DFT results

1. La₂Ni₃Sb₄Zn (#115), +1% uniaxial strain along [110]: DFT-PBEsol cell volume per atom 20.4 Å³ per atom
2. O₈Sr₃V₂ (#5), +1.6% biaxial strain in the (001) plane: hybrid DFT (HSE06) calculated band gap 5.22 eV [observed: unstrained O8Sr3V2 (rhombohedral, R-3m): optical gap 3.85 eV (fundamental absorption boundary, optical absorption)]
3. SSeZn₂ (#8), Cm order with 44% unlike pairs: DFT (r2SCAN) calculated band gap 2.05 eV
4. Sr2PdH4 (I4/mmm), on the lattice of Ca2PdH4: hybrid DFT (HSE06) calculated minimum direct band gap 1.982 eV
5. GeO2 (C2/m), +0.5% uniaxial strain along [001]: DFT (r2SCAN) electron effective mass m* 0.53 m₀
6. F₆Mn₂Pb (#162): mBJ calculated band gap 4.50 eV
7. AgFe₂Mg₃ (#123): optPBE-vdW formation energy 0.11 eV atom⁻¹
8. Co₄Mo₂NbTa (#115): DFT-PBEsol cell volume per atom 13.1 Å³ per atom
9. Eu₄OSb₂ (#139): DFT-PBEsol formation energy -1.67 eV atom⁻¹
10. C₂GaNb₄P (#187): MACE-MPA-0 (machine-learned potential) formation energy -0.67 eV atom⁻¹
11. CrFe₃ (#166): DFT (r2SCAN) (remark: doubtful: it includes the strain energy of another functional's geometry) formation energy 0.21 eV atom⁻¹
12. TaMoN (P4/nmm): LAK formation energy -0.83 eV atom⁻¹
13. In₂SnTe (#122): hybrid DFT (HSE06) (remark: doubtful: the gap is so narrow that the bands may be inverted) electron effective mass m* 0.02 m₀
14. MgCd4S4Te (I-4m2): MACE-MPA-0 (machine-learned potential) isotropic shear modulus μ (Hill approximation) 14.71 GPa, polycrystalline Young's modulus (Hill) 40.02 GPa, C11 71.50 GPa, C12 28.88 GPa, C13 42.83 GPa, C33 58.21 GPa
15. SiGeS4 (C2): DFT-PBEsol (remark: doubtful: two programs disagree under PBEsol) hole eff. mass (directional harmonic avg.) 1.119 m₀
16. AgF₆LiV (#149), on the lattice of NaLiVF6: DFT-PBEsol average DOS within approximately ±0.2 eV of the Fermi level 0.690 states/eV per atom, spin polarization around the Fermi energy 100 %, maximum site-projected spin moment 1.042 μB